r2SCAN+rVV10 + spin-orbit coupling run on Co on B's site in free-standing monolayer h-BN (remark: the conduction band edge is a weakly bound state; such values missed their lab check) finished: (+/0) donor level below the conduction band = 5.61 eV, (0/−) acceptor level below the conduction band = 1.99 eV